Simulation summary

* monoclinic Cu6TiIn in P21/m, #11, periodic 2/2 multilayer: DFT-PBEsol average DOS within approximately ±0.4 eV of the Fermi level 0.402 states/eV per atom
* orthorhombic Co2Zn2SnGe in Amm2, #38, periodic 1/1 multilayer: DFT-r2SCAN average DOS within approximately ±0.4 eV of the Fermi level 0.572 states/eV per atom